Computed values

According to rev-vdW-DF2, InB7N8 (Cmm2, No. 35) (at a pressure of 2 GPa) has a mean electron effective mass of 0.81 m_e. According to r2SCAN+rVV10, Cu2InAlTe4 (I-4, No. 82) (+2.4% [110] uniaxial strain) (remark: doubtful) has a mean electron effective mass of 0.22 m_e. At the r²SCAN level, GaSc3O6 (R3) (+2% biaxial strain in the (0001) plane, other dimensions held) shows a mean electron effective mass of 1.91 m_e. According to GGA-PBE, MgCdZn2O4 (P3m1) (+1% uniaxial strain along [11-20]) has a mean electron effective mass of 0.16 m_e. According to r²SCAN, Na3V6N11 (P4bm) has a mean electron effective mass of 1.57 m_e. At the WC level, ordered Ga0.75Al0.25P (Cm, No. 8) shows a mean electron effective mass of 0.18 m_e. According to GGA-PBEsol, Mg2HfZrO6 (P4/mmm, No. 123) has a mean electron effective mass of 0.24 m_e. According to GGA-PBE, Zn2SiO4 (I-42d, No. 122) (-0.75% (001) biaxial strain) has a mean electron effective mass of 0.33 m_e. According to GFN1-xTB (tight binding), h-BN (P6_3/mmc, No. 194) (uniaxial strain ∥ [11-20]: +1.6%, transverse dimensions constant) has a mean electron effective mass of 0.72 m_e. At the PBE+D4 level, ordered Ga0.25Al0.75N (Pm, No. 6) shows a mean electron effective mass of 0.28 m_e. At the GGA-PBE level, InAlZnO4 (R3m, No. 160) (+2% (0001) biaxial strain, out-of-plane dimension fixed) shows a mean electron effective mass of 0.23 m_e. According to r²SCAN, H2Cd2SiO5 (Imm2, No. 44) (lattice fixed to that of H2Zn2SiO5) has a mean electron effective mass of 0.41 m_e. At the r²SCAN level, BaSr2Ti3O9 (P-3m1, No. 164) (+0.75% (0001) biaxial strain) (remark: doubtful: the result may have an error that comes from the set-up or the analysis) shows a mean electron effective mass of 0.64 m_e. According to GLLB-SC, PbNb2O6 (R3, No. 146) (+1% (0001) biaxial strain) (remark: doubtful) has a mean electron effective mass of 4.62 m_e. According to GGA-PBE, TiSiC2 (P63mc) has a mean electron effective mass of 0.37 m_e. At the GGA-PBEsol level, cubic diamond (C) (-3% (001) biaxial strain, out-of-plane dimension fixed) shows a mean electron effective mass of 0.39 m_e. When unstrained C (diamond, Fd-3m) is measured, the electron mass is 0.386 m_e (single crystal, conductivity, time-resolved cyclotron resonance). At the r²SCAN level, Ba3ZrTi2O9 (Pmm2, No. 25) (at a pressure of 3 GPa) shows a mean electron effective mass of 0.82 m_e. At the r²SCAN level, La2BiAlO6 (C2/m, No. 12) shows a mean electron effective mass of 1.10 m_e. At the GGA-PBE level, ZrSi5C6 (P3m1, No. 156) shows a mean electron effective mass of 0.87 m_e. At the GGA-PBE level, Na6TaNbO16 (C2, No. 5) shows a mean electron effective mass of 1.68 m_e. At the LAK level, rock-salt NaBr (Fm-3m) (-3.6% biaxial strain in the (001) plane, other dimensions held) shows a mean electron effective mass of 0.33 m_e. At the GGA-PBE level, ordered WSe0.25S1.75 (Cm, No. 8) (-1.6% (100) biaxial strain) (remark: doubtful) shows a mean electron effective mass of 0.45 m_e. At the rev-vdW-DF2 level, ordered Ge0.25Si0.75O2 (Cmmm, No. 65) shows a mean electron effective mass of 0.41 m_e. At the GGA-PBE level, Rb2PtS2 (Immm, No. 71) (uniaxial strain ∥ [100]: -3.6%, transverse dimensions constant) shows a mean electron effective mass of 0.70 m_e.